DFT results

BaBiS3 (Pm-3m)
functional: r2SCAN
isotropic Poisson ratio (VRH): 0.268
polycrystalline P-wave velocity: 4.155 km s⁻¹
transverse elastic wave velocity in the polycrystal: 2.339 km s⁻¹
elastic-constant Debye temperature T_D: 254.0 K

RhIn2 (Fm-3m)
functional: PBEsol
isotropic Poisson ratio (VRH): 0.367
polycrystalline P-wave velocity: 4.116 km s⁻¹
transverse elastic wave velocity in the polycrystal: 1.884 km s⁻¹
elastic-constant Debye temperature T_D: 230.2 K